First-principles data

## ScGaAl in Pmma, no. 51
PET-MAD-S 1.6 (machine-learned potential) results
shear modulus (Hill average): 58.82 GPa
Young's modulus (Hill average): 142.9 GPa
Poisson's ratio (Hill average): 0.215
longitudinal speed of sound in a polycrystal: 6.034 km/s
transverse speed of sound in a polycrystal: 3.637 km/s
elastic Debye temperature: 460.0 K

## CaZnSbH in R$\bar{3}$m, no. 166
PET-MAD-S 1.6 (machine-learned potential) results
shear modulus (Hill average): 31.74 GPa
Young's modulus (Hill average): 77.22 GPa
elastic constant C11: 96.11 GPa
elastic constant C12: 25.24 GPa
elastic constant C13: 21.00 GPa
elastic constant C33: 83.26 GPa

## Ta$_{5}$VSe$_{4}$ in Cmmm, no. 65
rVV10 results
shear modulus (Hill average): 37.71 GPa
Young's modulus (Hill average): 97.28 GPa
highest zone-centre vibration of the computed cell: 301.7 cm⁻¹
energy of mixing from Ta3Se2 and V3Se2 in the I4/mmm structure: 6.790 meV/atom
Poisson's ratio (Hill average): 0.290

## Zr$_{2}$TiAu in P4/mmm, no. 123
PET-OMat-S (machine-learned potential) results
shear modulus (Hill average): 46.71 GPa
Young's modulus (Hill average): 122.5 GPa
elastic constant C11: 170.5 GPa
elastic constant C12: 54.75 GPa
elastic constant C13: 95.25 GPa
elastic constant C33: 141.5 GPa

## Nb4AlC2As in P-6m2
MACE-MPA-0 (machine-learned potential) results
shear modulus (Hill average): 90.04 GPa
Young's modulus (Hill average): 229.8 GPa
elastic constant C11: 279.0 GPa
elastic constant C12: 106.5 GPa
elastic constant C13: 124.7 GPa
elastic constant C33: 269.9 GPa

## HfRuNiSi2 in I-4m2
PET-OMat-S (machine-learned potential) results
shear modulus (Hill average): 80.74 GPa
Young's modulus (Hill average): 211.7 GPa
elastic constant C11: 259.5 GPa
elastic constant C12: 154.4 GPa
elastic constant C13: 132.7 GPa
elastic constant C33: 322.1 GPa

## Hg$_{4}$Mg$_{3}$Se$_{2}$Te$_{5}$ in R3m, no. 160
PBEsol results
shear modulus (Hill average): 12.93 GPa
Young's modulus (Hill average): 35.10 GPa
elastic constant C11: 63.37 GPa
elastic constant C12: 33.38 GPa
elastic constant C13: 28.12 GPa
elastic constant C33: 64.34 GPa

## In$_{4}$GaP$_{3}$As$_{2}$ in Imm2, no. 44
PBEsol results
shear modulus (Hill average): 32.26 GPa
Young's modulus (Hill average): 82.91 GPa
Poisson's ratio (Hill average): 0.285
Vickers hardness (empirical estimate): 4.871 GPa
longitudinal speed of sound in a polycrystal: 4.607 km/s